- Zr4HfN5 (space group R-3m): GGA-PBEsol electronic DOS in a window of about ±0.2 eV centered on the Fermi energy 0.316 states/eV per atom
- Ag2PdSn (space group Pm, no. 6): GGA-PBE electronic DOS in a window of about ±0.2 eV centered on the Fermi energy 0.386 states/eV per atom